Within DFT-r2SCAN, the IrAl(110)/TiN(111)/IrAl(110) sandwich with CsCl-type IrAl and 7 atomic planes of Ti-terminated rock-salt TiN (layers given from bottom to top, coincidence supercell of 6:10:6 surface cells, strain ≤ 1.3%, close-packed directions rotated by 19° then 19° from one crystal to the next) (remark: an idealized interface) is found to have a sum of net atomic Bader charges in the bottom IrAl per unit area of -5.9 e/nm², a Q_Bader/A of the TiN of 11.8 e/nm² and a Bader net charge per unit area, upper IrAl of -5.9 e/nm². a single K atom on free-standing graphene with an O-doped divacancy (4 rim C atoms replaced by O) was studied in rev-vdW-DF2 on r²SCAN+rVV10 geometries (remark: not checked against measurements), where its penetration barrier through the sheet from the landing site equals 3.30 eV.